Ge2SeTe (#156), Al(Ge) defect (site 6 of 6), 1 in 18 by DFT-PBEsol -> calculated largest energy gap near the Fermi level 0.296 eV, calculated energy gap between occupied and unoccupied states 0.000 eV
FeNi2B3 (C2/m) by PET-OMat-S (machine-learned potential) -> formation enthalpy -0.3 eV per atom
B3 magnesium oxide by DFT-PBEsol -> unit-cell edge length a 4.575 angstrom, calculated density 2.796 g/cm3, average nearest-neighbor distance ⟨d_NN⟩ 1.981 angstrom, average distance d_avg from Mg to the 4 nearest atoms 1.981 angstrom [expt.: MgO (periclase, Fm-3m): density 3.5 g/cm³]
(010) Ag2CuSn surface (#11), 9.1 Å film by DFT (LDA) -> electronic DOS in a window of about ±0.2 eV centered on the Fermi energy 0.255 states/eV per atom
(100) Nb2As3P surface (#12), 13.8 Å film by MACE-MPA-0 (machine-learned potential) -> surface energy per unit area 0.9 J/m2
BaSr7Zn4S12 (#6) by DFT-PBE -> formation enthalpy -1.7 eV per atom
Bi2SSeTe, 2D form by DFT-PBEsol (remark: doubtful) -> direction-averaged hole mass m_h (harmonic mean) 0.405 m_e
Pt4Ag (P-1) by DFT-PBE -> calculated electronic band gap 0.0 eV
ZrTi5O6 (#174) by DFT-PBE -> volume 11 A^3/atom
wurtzite MgSe (P63mc) by DFT-PBEsol -> volume 26 A^3/atom
Sr4Sc2TaNbO12 (I4/mmm) by DFT-PBEsol (remark: doubtful: the cell and its end members may not have kept one structure) -> mixing energy relative to Sr2ScTaO6 and Sr2ScNbO6 in the P4/mmm structure 0.101 meV per atom
FeB4 (Pnnm), C substituting for B (7-fold site), 6.25% C by DFT-r2SCAN -> unit-cell edge length a 4.580 angstrom, cell parameter along the b axis 5.239 angstrom, unit cell dimension c 2.951 angstrom, average nearest-neighbor distance at the 7-coordinate dopant site 1.892 angstrom, ΔV/V (per-atom volumes) -0.514 %